Computed values

Compound, Symmetry, Method, Onset of direct absorption at 1 per μm [eV], Calculated onset above band gap [eV], Onset of direct absorption at 10 per μm [eV], Direct absorption at 589 nm [per μm], Efficiency of an ideal solar cell 0.5 μm thick by direct absorption [%]
MnIn2SnCl6, "R-3, No. 148", r2SCAN+U+rVV10 shifted to the HSE06 gap, 3.66, 0.43, 3.98, 0.00, 0.8